{"compound": "rhombohedral TaZr3N4", "space_group": "R-3m, #166", "method": "r²SCAN", "magnetic moment [Bohr magnetons per atom]": 0.00}
{"compound": "Ti3Re23Si3", "space_group": "Cm", "method": "r²SCAN", "magnetic moment [Bohr magnetons per atom]": 0.00}